Computed values

When O3-sodium ferrite is calculated with r²SCAN+U, the modulus of rigidity is 81 GPa and the E-modulus is 200 GPa.
We ran r²SCANh on La3Sc2Ga3O12 garnet and found that its total magnetic moment per atom is 0.0 μB per atom.